Ni-site Co at the (011) twin boundary in NiSi (MnP structure type), one segregated atom for every 0.66 nm² of boundary / DFT-PBEsol (remark: not checked against measurements) / Rice-Wang change in the work of separation per solute atom (negative if embrittling) (solute at its most stable site on either fracture surface): 0.20 eV
HfS2 (P-3m1) with P on 2.08% of the S sites (6.2×10²⁰ cm⁻³), layered bulk, neutral dopants in a periodic supercell, undoped r2SCAN+rVV10 lattice parameters, without SOC / r2SCAN on r2SCAN+rVV10 geometries (remark: not checked against measurements; the valence band edge is ill-defined) / calculated mean energy of the minority-spin impurity band in the gap (above the valence band edge): 0.50 eV / calculated bottom of the minority-spin impurity band in the gap (above the valence band edge): 0.43 eV / calculated top of the minority-spin impurity band in the gap (above the valence band edge): 0.56 eV / filling of the minority-spin impurity band in the gap: 0.0 % / share on P of the minority-spin impurity band in the gap: 33 % / share on P's neighbors of the minority-spin impurity band in the gap: 20 %
reactant complex of the gas-phase protolysis WHCp2Cl + HCl → WCp2Cl2 + H2, multiplicity = 1 / ωB97X-D3(BJ) / entropy at 298 K and 1 bar relative to the separated reactants: -125.3 J/(mol K) / total Hirshfeld charge on the first reactant's atoms: 0.10 e
C (Fd-3m), Be on C's site next to interstitial C, charge -1, spin 1/2, about C1 symmetry, nucleus: C with 3 C at 1.51 to 1.53 Å and 1 Be at 1.65 Å, 2.25 Å from the atom with the most spin / r2SCAN on HSE06 geometries (remark: this charge is never the stable one; in a test radical the isotropic part was over 25% off the all-electron value) / isotropic ¹³C hyperfine coupling a: 56.3 MHz / axial ¹³C hyperfine coupling b (A∥ = a + 2b): 6.76 MHz
NbC (Fm-3m, no. 225), F_i defect, lowest-energy site, F kicks out C and occupies its site, F coordinated by 6 Nb and 4 C, host C displaced off-lattice, F referenced to HF with H2 as by-product / DFT (r2SCAN) (remark: not checked against measurements; the defect's cell may have distorted, which slightly raises its energy) / solution energy (without zero-point energy): 4.08 eV / solution energy (with zero-point energy): 4.01 eV
monoclinic HfO2, Sc_Hf–Va_O, charge +2, spin 1/2, on the O site with 3 Hf at a mean 2.08 Å, about C1 symmetry, nucleus: Hf with 7 O at 2.04 to 2.26 Å, 4.61 Å from the atom with the most spin / PBEsol on HSE06 geometries (remark: the isotropic part lacks core polarization) / isotropic ¹⁷⁷Hf hyperfine coupling a: 1.93 MHz / axial ¹⁷⁷Hf hyperfine coupling b (A∥ = a + 2b): 1.32 MHz
a shorted capacitor of tetragonal (P42/nmc) HfO2 (100) between Ru(0001) electrodes, 8 cation planes thick, clamped to the polar phase's lattice, pseudocubic indices, fourfold axis in the plane along the polar phase's long axis, hcp Ru strained to fit the film, abrupt single-domain model / r2SCAN+rVV10 (remark: not checked against measurements; the electrode is strained by up to 6.4%; the film's middle turned polar) / out-of-plane electric field in the film (magnitude): 2.4 MV/cm
non-crystalline CaMgSi2O6, reaction Mg-O + NH3 → Mg-NH2 + H-O of one molecule with one Mg-O bond, one 1.97 Å bond taken as a low-product site, its attacked Mg bound to 4 O and its leaving O bound to 1 Si and 2 Mg at 112° and 125° to the bond / r2SCAN+rVV10 (remark: this method missed its lab check on reaction energies; a learned potential made the glass; other bonds change too; the search is unsure in glasses with a metal; the attacked bond doesn't fully break) / reaction energy (from the free gas and the empty glass, negative if favourable): 0.18 eV
bare (111)-oriented nickel surface, ordered monolayer of the sulfonic acid C4H10O3S (R-SO3H → RSO3* + ½ H2, R = butyl), packing density 4.81 molecules/nm², 1 per supercell / optB88-vdW on rev-vdW-DF2 geometries (remark: not checked against measurements; noisy by about 0.05 eV) / work function of the uncoated surface: 5.38 eV
rutile GeO2, Al_Ge defect / DD-RSH-CAM / displacement of the Al atom from the lattice site (charge +1): 0.20 Å
conversion of adsorbed CHC and adsorbed oxygen into adsorbed C2 and adsorbed OH on Rh(100) / RPBE//rev-vdW-DF2 (remark: not checked against measurements) / reaction energy (each species adsorbed separately): 0.73 eV
monoclinic (P21/c) ZrO2 with Mg on 3.12% of the cation sites, compensating vacancies on 1.56% of the O sites and uncompensated vacancies on 3.12% of the O sites, stress-free, one quasi-random Zr31MgO61 cell / r2SCAN+rVV10 / mean Bader charge of Mg: 1.77 e / mean Bader charge of Zr: 2.60 e / mean Bader charge of O: -1.35 e
α-cristobalite SiO2(101) with 4.9 F per nm², then modified (added HF: 4.9 per nm²), recoil ejection of H from the surface, kick along the outward normal to the H atom and not to its ligands, which has 1 H-F bond to the surface or its ligands and lies 1.16 Å below the highest atom, 1.63 nm² cell at 0 K, one trajectory after a recoil of 7.445 eV / r2SCAN molecular dynamics / angle of its flight from the normal (as the H comes clear): 72 degrees / kinetic energy of its lateral motion (as the H comes clear): 0.55 eV / kinetic energy of the slab (as the H comes clear): 0.34 eV / largest displacement in the slab (as the H comes clear): 0.45 Å
SiH3Cl* → SiH2Cl* + H* on Br-precovered, Si-terminated tetragonal WSi2(112) (6.4 Br/nm²), 1.24 nm² surface supercell / rev-vdW-DF2 (remark: this method missed its lab check on clean surfaces' barriers; the surface itself rearranges; the layer has a lower arrangement that the search missed; the layer rearranges into a higher form than its reference, and a lower one may exist) / activation barrier from the adsorbed reactant: 1.23 eV
amorphous indium gallium zinc oxide with an atomic ratio of In:Ga:Zn = 2:1:2, O atom (bonded to 2 In and 1 Zn; 2.79 Å from the defect) at an O vacancy with one H 2.1 Å away (charge -1; as H on metal; the missing O was bonded to 3 In and 1 Zn; the metals nearest to the vacant site are Zn at 1.7 Å, In at 1.7 Å, In at 2.1 Å, In at 2.6 Å and Zn at 3.6 Å) / DFT (r2SCAN) (remark: such values missed their lab check; a learned potential made the glass; it may ionize in a larger cell; metals trap two of the electrons, and in HSE06 such forms are almost never as stable as charge +1) / quadrupole coupling C_Q of ¹⁷O: 2.86 MHz / field-gradient asymmetry η: 0.76
post-reaction complex for the gas-phase ligand metathesis HfF4 + In(CH3)3 → Hf(CH3)F3 + In(CH3)2F, multiplicity = 1 / PW6B95-D3(BJ)//ωB97X-D3(BJ) (remark: not checked against measurements) / enthalpy at 298 K relative to the separated reactants: -73.3 kJ/mol
GaAl3P4 (P-43m, no. 215), Sr_Al defect, ordered alloy / DFT (r2SCAN) (remark: the spin is unsure) / unpaired electrons (charge +1): 2 / unpaired electrons (charge 0): 1 / unpaired electrons (charge -1): 0.0 / local moment on the Sr atom (charge +1, in its PAW sphere): 0.13 μB
arsenic vacancy with an added fluorine atom near the interface of Al2O3 deposited on cation-terminated In0.5Ga0.5As(001), 4.9 Å into the In0.5Ga0.5As from interface 1, its upper cation-terminated (001) face against Al2O3 / DFT (r2SCAN) (remark: one site in one model; shallow levels aren't counted; includes a wider rearrangement of the stack) / stable charge with the Fermi level at the VBM of In0.5Ga0.5As: 2 e / stable charge with the Fermi level at the CBM of In0.5Ga0.5As: 0.00 e
amorphous In-Ga oxide (In:Ga = 1:2), In atom (bonded to 6 O; to 5 O without the defect; 3.98 Å from the defect) at an O vacancy (charge +2; the missing O was bonded to 1 In and 2 Ga; nearest metals In at 2.1 Å, Ga at 2.2 Å, Ga at 2.4 Å, Ga at 3.0 Å and Ga at 3.7 Å) / LAK on r2SCAN geometries (remark: such values missed their lab check, which had only other elements; a learned potential made the glass; includes a lasting rearrangement of the glass) / quadrupole coupling C_Q of ¹¹⁵In: -197 MHz
a shorted capacitor of polar (Pca21) Hf0.5Zr0.5O2 (001) between N-ended WN(0001) electrodes, 8 cation planes thick, ordered alloy, NiAs-type WN strained to fit the film, abrupt single-domain model, polarization counted from cubic fluorite / r2SCAN+rVV10 (remark: this method missed its lab check; the electrode is strained by up to 7.2%; the relaxation didn't fully converge; an electrode reconstructed; includes any change in the interface's bonding) / change in the electron barrier on polarization switching (pointing away from the electrode minus toward it): -1.95 eV / effective screening length: -0.109 Å
first transition state in the aqueous cleavage of the Si-O bond of SiF3-OSi(OH)3 (a cluster model of SiO2) by water (helped by acetic acid), 3 further explicit waters, etchant at 1 mol/L, associative path; at this point: Si-O forms / ωB97M-V/SMD//B3LYP-D4 / Si-O Wiberg bond order (bond to the leaving group): 0.76 / intrinsic atomic orbital charge on the central Si: 2.08 e / intrinsic atomic orbital charge on the leaving O: -1.02 e / Si-O Wiberg bond order (forming bond): 0.23
reaction Ta((CH3)3CN)* → Ta* + (CH3)3CN* on Al-terminated Al3Ta(110) precovered with 17.2 Al per nm², 1.4 nm² surface supercell / harmonic transition-state theory on rev-vdW-DF2 (remark: this method missed its lab check on clean surfaces' barriers; the surface itself rearranges; the layer rearranges into a higher form than its reference, and a lower one may exist; an adsorbed state may be short-lived; the barrier may be far too high, as the path may not begin at the reactant's lowest pose; a lower path, on which other bonds change too, may exist; only an estimate, as no saddle converged) / log10 of the forward rate constant in s⁻¹ (200 °C): -13.3 / log10 of the forward rate constant in s⁻¹ (300 °C): -8.5 / log10 of the forward rate constant in s⁻¹ (400 °C): -5.2
single Ge adatom on bare CoSi2(111), ending in a Si-Co-Si trilayer / rev-vdW-DF2 (remark: not checked against measurements) / adsorption energy from the free atom (negative if bound): -4.536 eV
the gas-phase ligand exchange TaH3Cl2 + SiH4 → TaH4Cl + SiH3Cl / r2SCAN-D4//ωB97X-D3(BJ) (remark: not checked against measurements; the saddle lies below the separated products) / activation enthalpy at 298 K (from separated reactants, singlet path): 74.1 kJ/mol